Compound	Symmetry	Theory	Calculated smallest direct gap [eV]
HfN2Pb	P4/nmm, No. 129	MS2	0.620
O3SnZr	R3m, No. 160	HSE06@PBE	3.696